First-principles data

DFT (r2SCAN) run on Zn2OSe (#122), at a temperature of 300 K finished: a-axis lattice thermal conductivity of a single 100 nm grain = 5.7 W/(m K), lattice thermal conductivity along the b axis within a single 100 nm grain = 5.7 W/(m K), intragrain lattice thermal conductivity along c for a grain size of 100 nm = 5.9 W/(m K)
r2SCAN+rVV10 and r2SCAN run on strontium trisulfide (SrS3) (#41) finished: strongest IR peak position = 207 cm⁻¹, intensity of the strongest infrared line = 108 km/mol, total IR intensity = 544 km/mol, highest polar longitudinal optical phonon frequency = 483 cm⁻¹
r2SCAN + spin-orbit coupling run on α-aluminium oxide (#167), hole transport finished: Seebeck coefficient α for a doping density of 1e+18/cm³ at 900 K = 887 μV/K, Seebeck coefficient α for a doping density of 1e+19/cm³ at 900 K = 688 μV/K, Seebeck coefficient α for a doping density of 1e+20/cm³ at 900 K = 490 μV/K, Seebeck coefficient α for a doping density of 1e+21/cm³ at 900 K = 293 μV/K
DFT (r2SCAN) run on CuRhSiS4 (#74), at a temperature of 300 K finished: a-axis lattice thermal conductivity of a single 100 nm grain = 6.8 W/(m K), lattice thermal conductivity along the b axis within a single 100 nm grain = 6.3 W/(m K), intragrain lattice thermal conductivity along c for a grain size of 100 nm = 6.0 W/(m K)